- monoclinic SnSi$_4$Ge$_2$C [Cm, No. 8], biaxially strained by -4.5% in the (001) plane: r²SCAN (remark: doubtful) ΔE vs. the undeformed cell 38.51 meV atom⁻¹
- wurtzite MgTe, biaxially strained by -1.5% in the (0001) plane: PBEsol+D3(BJ) ΔE vs. the undeformed cell 2.739 meV atom⁻¹, direction-averaged in-plane stress σ$_{ip}$ (positive for tension) -0.912 GPa
- Cs2Cd2SPo2 [C2/m], +3% uniaxial strain along [001], other dimensions held: GGA-PBEsol ΔE vs. the undeformed cell 2.151 meV atom⁻¹, tension-positive uniaxial stress 0.596 GPa
- rhombohedral LuCuO$_2$ [R-3m, No. 166], (10-10)-plane biaxial strain: +2%, cell clamped out of plane: MS0 ΔE vs. the undeformed cell 10.29 meV atom⁻¹, direction-averaged in-plane stress σ$_{ip}$ (positive for tension) 6.845 GPa
- Sr2AlO3H [I4mm], -1.5% biaxial strain in the (110) plane: GGA-PBEsol ΔE vs. the undeformed cell 4.613 meV atom⁻¹, direction-averaged in-plane stress σ$_{ip}$ (positive for tension) -3.999 GPa
- HfO2 [Pca21], -2% biaxial strain in the (100) plane: PET-OMAD-S (machine-learned potential) ΔE vs. the undeformed cell 10.92 meV atom⁻¹, direction-averaged in-plane stress σ$_{ip}$ (positive for tension) -7.961 GPa
- skippenite (Bi2Se2Te) [R-3m], +1.5% biaxial strain in the (0001) plane, other dimensions held: GFN1-xTB (tight binding) ΔE vs. the undeformed cell 3.537 meV atom⁻¹, direction-averaged in-plane stress σ$_{ip}$ (positive for tension) 1.308 GPa
- rhombohedral SnS$_2$ [R-3m, No. 166], biaxially strained by +1.6% in the (0001) plane: rVV10 ΔE vs. the undeformed cell 4.770 meV atom⁻¹, direction-averaged in-plane stress σ$_{ip}$ (positive for tension) 1.972 GPa
- monoclinic Na$_2$Li$_2$SnO$_4$ [C2/m, No. 12], uniaxially strained by +3% along [100], zero transverse strain: GGA-PBEsol ΔE vs. the undeformed cell 3.929 meV atom⁻¹, tension-positive uniaxial stress 3.448 GPa
- monoclinic HgMoO$_4$ [C2/c, No. 15], biaxially strained by -2.4% in the (100) plane: MACE-MPA-0 (machine-learned potential) ΔE vs. the undeformed cell 3.675 meV atom⁻¹, direction-averaged in-plane stress σ$_{ip}$ (positive for tension) -1.704 GPa
- monoclinic Sr$_2$Li$_2$HfSe$_5$ [C2/m, No. 12], biaxially strained by -1.5% in the (001) plane: GGA-PBEsol ΔE vs. the undeformed cell 3.229 meV atom⁻¹, direction-averaged in-plane stress σ$_{ip}$ (positive for tension) -1.480 GPa
- tetragonal Be$_2$Zn$_3$S$_4$Se [I-4m2, No. 119], under +2.4% shear between [100] and [001]: GGA-PBEsol ΔE vs. the undeformed cell 1.765 meV atom⁻¹, shear stress τ 1.334 GPa
- monoclinic OsRuFe$_2$P$_8$ [C2/m, No. 12], under uniaxial strain of -1% in the [001] direction: r²SCAN ΔE vs. the undeformed cell 2.004 meV atom⁻¹, tension-positive uniaxial stress -4.753 GPa
- monoclinic K$_2$S$_2$O$_5$ [P2$_1$/m, No. 11], biaxially strained by -0.75% in the (001) plane: r²SCAN ΔE vs. the undeformed cell 0.372 meV atom⁻¹, direction-averaged in-plane stress σ$_{ip}$ (positive for tension) -0.457 GPa
- hexagonal ZrPtGa [P6$_3$/mmc, No. 194], uniaxially strained by +1.5% along [11-20], zero transverse strain: PET-MAD-S 1.6 (machine-learned potential) ΔE vs. the undeformed cell 3.168 meV atom⁻¹, tension-positive uniaxial stress 3.871 GPa
- rhombohedral RbBrF$_6$ [R-3m, No. 166], biaxially strained by +3% in the (10-10) plane: PET-OMat-S (machine-learned potential) ΔE vs. the undeformed cell 2.179 meV atom⁻¹, direction-averaged in-plane stress σ$_{ip}$ (positive for tension) 0.639 GPa
- orthorhombic Cd$_3$ZnSe$_4$ [Amm2, No. 38], under +2.4% shear between [010] and [100]: PET-OMat-S (machine-learned potential) ΔE vs. the undeformed cell 0.561 meV atom⁻¹, shear stress τ 0.259 GPa
- trigonal MgCdS$_2$ [P3m1, No. 156], under uniaxial strain of -3% in the [1-100] direction: r²SCAN ΔE vs. the undeformed cell 3.584 meV atom⁻¹, tension-positive uniaxial stress -1.486 GPa
- argutite (GeO$_2$), under +6.75% shear between [001] and [110]: r²SCAN ΔE vs. the undeformed cell 21.02 meV atom⁻¹, shear stress τ 10.73 GPa
- monoclinic Ge$_2$STe$_3$ [Cm, No. 8], biaxially strained by -0.8% in the (001) plane: r²SCAN+D3(BJ) ΔE vs. the undeformed cell 0.768 meV atom⁻¹, direction-averaged in-plane stress σ$_{ip}$ (positive for tension) -0.457 GPa
- monoclinic SrPdO$_3$ [C2/m, No. 12], biaxially strained by -1% in the (010) plane: PET-OMAD-S (machine-learned potential) ΔE vs. the undeformed cell 1.706 meV atom⁻¹, direction-averaged in-plane stress σ$_{ip}$ (positive for tension) -2.136 GPa
- antiperovskite Sr3SnO [Pm-3m], +1.6% uniaxial strain along [001], other dimensions held: r²SCAN ΔE vs. the undeformed cell 2.030 meV atom⁻¹, tension-positive uniaxial stress 1.450 GPa
- gamma-InSe, biaxially strained by -3% in the (0001) plane: BEEF-vdW ΔE vs. the undeformed cell 13.14 meV atom⁻¹, direction-averaged in-plane stress σ$_{ip}$ (positive for tension) -2.222 GPa
- trigonal InGa$_3$P$_3$Sb [P3m1, No. 156], biaxially strained by -1.6% in the (11-20) plane: PET-OMat-S (machine-learned potential) ΔE vs. the undeformed cell 4.795 meV atom⁻¹, direction-averaged in-plane stress σ$_{ip}$ (positive for tension) -1.970 GPa
- monoclinic NbP$_2$ [C2/m, No. 12], under uniaxial strain of +1.2% in the [010] direction: PET-OMat-S (machine-learned potential) ΔE vs. the undeformed cell 1.381 meV atom⁻¹, tension-positive uniaxial stress 2.236 GPa
- tetragonal GaAl$_3$N$_4$ [P-4m2, No. 115], biaxially strained by -2.4% in the (001) plane: OFR2 ΔE vs. the undeformed cell 11.31 meV atom⁻¹, direction-averaged in-plane stress σ$_{ip}$ (positive for tension) -7.224 GPa
- rhombohedral KClF$_6$ [R-3, No. 148], under uniaxial strain of +1.5% in the [11-20] direction: GGA-PBEsol ΔE vs. the undeformed cell 0.131 meV atom⁻¹, tension-positive uniaxial stress 0.208 GPa
- ZnS [R3m], +4.5% biaxial strain in the (0001) plane, other dimensions held: Stillinger-Weber (force field) ΔE vs. the undeformed cell 39.53 meV atom⁻¹, direction-averaged in-plane stress σ$_{ip}$ (positive for tension) 7.126 GPa
- NbPtGa [F-43m], +2% uniaxial strain along [001], other dimensions held: GGA-PBEsol ΔE vs. the undeformed cell 4.897 meV atom⁻¹, tension-positive uniaxial stress 4.737 GPa
- K2HgSiSe4 [I-42m], -1.2% uniaxial strain along [001]: GGA-PBEsol ΔE vs. the undeformed cell 0.818 meV atom⁻¹, tension-positive uniaxial stress -0.818 GPa
- tetragonal Rb$_2$CaCl$_2$I$_2$ [I4/mmm, No. 139], biaxially strained by -1% in the (001) plane: PET-MAD-S 1.6 (machine-learned potential) ΔE vs. the undeformed cell 1.247 meV atom⁻¹, direction-averaged in-plane stress σ$_{ip}$ (positive for tension) -0.534 GPa
- PbSb2O6-type CaSb2O6 [P-31m], -1.5% biaxial strain in the (0001) plane: PET-OMat-S+D3(BJ) (machine-learned potential) ΔE vs. the undeformed cell 6.003 meV atom⁻¹, direction-averaged in-plane stress σ$_{ip}$ (positive for tension) -4.793 GPa